Computed values

## Si(110), with one H on each top Si atom, reaction SiH3Me → SiH2Me* + H* (opening one of the surface's Si-Si bonds; SiH3Me = methylsilane), 1.25 nm² cell
r²SCAN+rVV10 results
length of the new Si-Si bond in the product: 2.36 Å
length of the new H-Si bond in the product: 1.49 Å